{"compound": "As₃Cd₃CsGeHg₃Se₁₂", "space_group": "R3, no. 146", "method": "r2SCAN+rVV10", "modulus of rigidity [GPa]": 11, "Young's modulus (Y) [GPa]": 30}
{"compound": "Be₄O₆Si", "space_group": "C222, no. 21", "method": "r2SCAN", "modulus of rigidity [GPa]": 128, "Young's modulus (Y) [GPa]": 311}
{"compound": "LuNiO3", "space_group": "P21/c", "method": "r2SCAN+U", "modulus of rigidity [GPa]": 92, "Young's modulus (Y) [GPa]": 239}
{"compound": "Bi₃OSr₆", "space_group": "Cmc2₁, no. 36", "method": "r2SCAN+rVV10", "modulus of rigidity [GPa]": 11, "Young's modulus (Y) [GPa]": 29}
{"compound": "HfN₂Ti₂", "space_group": "Immm, no. 71", "method": "r2SCAN", "modulus of rigidity [GPa]": 142, "Young's modulus (Y) [GPa]": 348}
{"compound": "K3V5O14", "space_group": "P-1", "method": "r2SCAN+rVV10", "modulus of rigidity [GPa]": 8, "Young's modulus (Y) [GPa]": 21}
{"compound": "TaW2Si6", "space_group": "I4/mmm", "method": "r2SCAN", "modulus of rigidity [GPa]": 187, "Young's modulus (Y) [GPa]": 437}
{"compound": "CoGa₂GeNi₂", "space_group": "Cmmm, no. 65", "method": "r2SCAN", "modulus of rigidity [GPa]": 90, "Young's modulus (Y) [GPa]": 226}
{"compound": "B19 IrMo", "method": "r2SCAN", "modulus of rigidity [GPa]": 182, "Young's modulus (Y) [GPa]": 462}
{"compound": "Ba2IrO3", "space_group": "Immm", "method": "r2SCAN", "modulus of rigidity [GPa]": 52, "Young's modulus (Y) [GPa]": 134}
{"compound": "TiW6Re3", "space_group": "P4/mmm", "method": "PBEsol", "modulus of rigidity [GPa]": 154, "Young's modulus (Y) [GPa]": 398}
{"compound": "Ca2YC6", "space_group": "Immm", "method": "r2SCAN", "modulus of rigidity [GPa]": 36, "Young's modulus (Y) [GPa]": 93}
{"compound": "Sc3InO2", "space_group": "Pmmn", "method": "r2SCAN", "modulus of rigidity [GPa]": 31, "Young's modulus (Y) [GPa]": 82}
{"compound": "Rh₃SiSn₂", "space_group": "P6̄2m, no. 189", "method": "r2SCAN", "modulus of rigidity [GPa]": 68, "Young's modulus (Y) [GPa]": 178}
{"compound": "O₈Pd₃Sn", "space_group": "P2/m, no. 10", "method": "r2SCAN", "modulus of rigidity [GPa]": 35, "Young's modulus (Y) [GPa]": 89}
{"compound": "FeOF", "space_group": "Pmn21", "method": "r2SCAN+U", "modulus of rigidity [GPa]": 62, "Young's modulus (Y) [GPa]": 165}